DFT-HSE06 gives orthorhombic copper monosulfide (r2SCAN-optimized geometry with lattice parameters a < b < c) a ballistic conductance per area (across the (111) plane) of 0.410 ×10¹⁵ S/m².

r2SCAN+SOC predicts that Lu6Ni2Sn [Immm] (r2SCAN-optimized geometry with lattice parameters a < b < c) has a ballistic conductance per area (across the (001) plane) of 0.152 ×10¹⁵ S/m², a ballistic conductance per area (across the (100) plane) of 0.170 ×10¹⁵ S/m², a ballistic conductance per area (across the (010) plane) of 0.153 ×10¹⁵ S/m², a ballistic conductance per area (across the (110) plane) of 0.164 ×10¹⁵ S/m², a ballistic conductance per area (across the (101) plane) of 0.168 ×10¹⁵ S/m² and a ballistic conductance per area (across the (011) plane) of 0.153 ×10¹⁵ S/m².

RPBE predicts that copper (remark: not checked against measurements) has a ballistic conductance per area (across the (001) plane) of 1.05 ×10¹⁵ S/m², a ballistic conductance per area (across the (110) plane) of 1.11 ×10¹⁵ S/m², a ballistic conductance per area (across the (111) plane) of 1.06 ×10¹⁵ S/m² and a ballistic conductance per area (mean over all planes) of 1.08 ×10¹⁵ S/m².

r2SCAN+SOC gives ReAl12 [Im-3] (cell and coordinates from the r²SCAN meta-GGA) a ballistic conductance per area (across the (001) plane) of 0.303 ×10¹⁵ S/m², a ballistic conductance per area (across the (110) plane) of 0.320 ×10¹⁵ S/m² and a ballistic conductance per area (across the (111) plane) of 0.318 ×10¹⁵ S/m².